| formula | system | method | remark | result |
|---|---|---|---|---|
| gas-phase ion-pair process e⁻ + Rh(SiH3)(CO) → Rh(CO)⁺ + SiH3⁻ + e⁻ | - | ωB97M-V//ωB97X-D3(BJ) | not checked against measurements; unsure, as CCSD(T) disagrees | E_th (thermochemical, 0 K) 8.94 eV |
| nitrided SiO2 on Si0.75Ge0.25(110) strained to Si | model's 68 O atoms bonded to two Si in the amorphous SiO2 in a stack | PBEsol on HSE06 geometries | atoms' shifts narrowly missed their lab check; one small model of the interface | average O 1s binding-energy shift in the initial-state approximation, referenced to the mean of the oxygen atoms inside the amorphous SiO2 0.01 eV; minimum O 1s binding-energy shift in the initial-state approximation, referenced to the mean line inside the amorphous SiO2 layer -0.35 eV; maximum initial-state O 1s core-level shift relative to the mean line inside the amorphous SiO2 0.46 eV |